When a Zn atom (bonded to 4 O at 1.99 to 2.14 Å) in amorphous Ga-Zn oxide (Ga:Zn = 1:5) (defect-free, quenched sample 5) is calculated with LAK on r2SCAN geometries (remark: such values missed their lab check; a learned potential made the glass), the ⁶⁷Zn quadrupole coupling C_Q (eQV_zz/h) is 19.9 MHz. We ran LAK on r2SCAN geometries on a Zn atom (bonded to 4 O at 1.93 to 2.04 Å) in amorphous phase of In-Ga-Zn-O with 2:1:2 cation stoichiometry (pristine, quenched model 6) (remark: such values missed their lab check; a learned potential made the glass) and found that its ⁶⁷Zn quadrupole coupling C_Q (eQV_zz/h) is 21.4 MHz. When a Zn atom (bonded to 4 O; 3.21 Å from the defect) at an O vacancy (charge +2; the missing O was bonded to 4 Zn; nearest metals Zn at 2.4 Å, Zn at 2.5 Å, Zn at 2.7 Å, Zn at 2.8 Å and Zn at 3.2 Å) in amorphous Ga-Zn-O with Ga:Zn = 1:2 is calculated with LAK on r2SCAN geometries (remark: such values missed their lab check; a learned potential made the glass; the sign means little, as η is near 1), the ⁶⁷Zn quadrupole coupling C_Q (eQV_zz/h) is 27.0 MHz. When a Zn atom (bonded to 4 O; 3.92 Å from the defect) at an O vacancy holding two H (charge +2; as one H on metal and a hydroxyl; the missing O was bonded to 2 In and 1 Zn; nearest metals Zn at 1.9 Å, In at 2.0 Å, In at 2.0 Å, In at 3.2 Å and Zn at 3.9 Å) in amorphous In-Zn-O with In:Zn = 1:2 is calculated with HSE06 on r2SCAN geometries (remark: such values missed their lab check; a learned potential made the glass), the ⁶⁷Zn quadrupole coupling C_Q (eQV_zz/h) is 22.5 MHz. When a Zn atom (bonded to 4 O; 3.67 Å from the defect) at an O vacancy holding one H (charge -1; as H on metal; the missing O was bonded to 2 Ga and 1 Zn; nearest metals Ga at 1.5 Å, Ga at 1.5 Å, Zn at 2.0 Å, Zn at 3.8 Å and In at 3.8 Å) in amorphous InGaZnO$_{4}$ (a-InGaZnO$_{4}$) is calculated with HSE06 on r2SCAN geometries (remark: such values missed their lab check; a learned potential made the glass; metals trap two of the electrons, and in HSE06 such forms are almost never as stable as charge +1), the ⁶⁷Zn quadrupole coupling C_Q (eQV_zz/h) is 30.8 MHz. When a Zn atom (bonded to 4 O at 1.92 to 2.05 Å) in amorphous In-Zn oxide (In:Zn = 1:5) (defect-free, quenched sample 5) is calculated with LAK on r2SCAN geometries (remark: such values missed their lab check; a learned potential made the glass), the ⁶⁷Zn quadrupole coupling C_Q (eQV_zz/h) is 17.3 MHz. We ran HSE06 on r2SCAN geometries on a Zn atom (bonded to 4 O; 2.36 Å from the defect) at interstitial H (charge -1; as a hydroxyl; nearest metals Zn at 2.4 Å, Zn at 2.9 Å, In at 2.9 Å, Zn at 2.9 Å and In at 3.0 Å) in amorphous In-Zn-O with In:Zn = 1:3 (remark: such values missed their lab check; a learned potential made the glass; it may ionize in a larger cell; metals trap two of the electrons, and in HSE06 such forms are almost never as stable as charge +1; includes a lasting rearrangement of the glass) and found that its ⁶⁷Zn quadrupole coupling C_Q (eQV_zz/h) is 14.5 MHz. We ran DFT-r2SCAN on a Zn atom (bonded to 4 O; 2.79 Å from the defect) at interstitial H (charge +1; as a hydroxyl; nearest metals In at 2.7 Å, Zn at 2.7 Å, Zn at 2.8 Å, In at 2.8 Å and In at 2.9 Å) in amorphous phase of In-Ga-Zn-O with 4:1:1 cation stoichiometry (remark: such values missed their lab check; a learned potential made the glass) and found that its ⁶⁷Zn quadrupole coupling C_Q (eQV_zz/h) is 19.4 MHz and its quadrupolar asymmetry parameter η$_{Q}$ is 0.40. We ran r2SCAN with semicore states on a Zn atom (bonded to 4 O at 1.96 to 2.07 Å) (the higher in coupling of 2 such) in amorphous phase of In-Ga-Zn-O with 1:3:6 cation stoichiometry (pristine, quenched model 8) (remark: such values missed their lab check; a learned potential made the glass) and found that its ⁶⁷Zn quadrupole coupling C_Q (eQV_zz/h) is 16.9 MHz. We ran LAK on r2SCAN geometries on a Zn atom (bonded to 4 O at 1.95 to 2.10 Å) in amorphous Ga-Zn oxide (Ga:Zn = 1:1) (defect-free, quenched sample 7) (remark: such values missed their lab check; a learned potential made the glass) and found that its ⁶⁷Zn quadrupole coupling C_Q (eQV_zz/h) is -22.4 MHz. When a Zn atom (bonded to 4 O at 1.92 to 1.95 Å) in amorphous Ga-Zn-O with Ga:Zn = 5:1 (pristine, quenched model 8) is calculated with LAK on r2SCAN geometries (remark: such values missed their lab check; a learned potential made the glass), the ⁶⁷Zn quadrupole coupling C_Q (eQV_zz/h) is 13.3 MHz. We ran LAK on r2SCAN geometries on a Zn atom (bonded to 4 O at 1.92 to 2.05 Å) in amorphous phase of In-Ga-Zn-O with 1:1:2 cation stoichiometry (pristine, quenched model 8) (remark: such values missed their lab check; a learned potential made the glass) and found that its ⁶⁷Zn quadrupole coupling C_Q (eQV_zz/h) is -24.2 MHz.